CuZnSn4O10 (Amm2) | revTPSS | magnetic moment 0.06 μB per atom
CaZnTe2 (R-3m) | DFT-PBE | hole eff. mass (directional harmonic avg.) 0.368 m_e
Ti3PdSi4 (Pmmm, No. 47), external pressure of 16 GPa | DFT-PBE | DOS within ~0.2 eV of EF 0.593 states/eV per atom
MgZn2O3 (P-3m1), +3% biaxial strain in the (0001) plane | rigid-ion Morse (force field) | energy relative to the unstrained structure 18.10 meV per atom | average in-plane stress (σxx + σyy)/2 (tensile > 0) 9.972 GPa
AlGaPN (Pm, No. 6) | DFT-PBEsol | lowest optical-branch frequency at the BZ center (negative for an imaginary mode) 97.77 cm⁻¹
Mg3SiSe (P3m1) | MACE-MPA-0 (machine-learned potential) | mean atomic volume 22.6 Å^3/atom
L12 MnPt3 (Pm-3m) | DFT (r2SCAN) | DOS within ~0.2 eV of EF 0.716 states/eV per atom | average Fermi velocity 4.740 10⁵ m/s | spin polarization P close to the Fermi level 21.18 % | highest spin magnetic moment among all atomic sites 4.044 μ_B; vs experimental value: ordered moment 3.72 μB (for Mn, Mn site, incompletely ordered alloy, polarized neutron diffraction)
HfGeO4 (hafnium germanate) (Pmn21, No. 31) | DFT-PBEsol | a 3.834 Å | b lattice parameter 6.149 Å | c-axis length 9.017 Å | density ρ 4.924 g/cm^3 | mean nearest-neighbour distance 1.828 Å | shortest Hf–neighbor distance in the first coordination shell 1.916 Å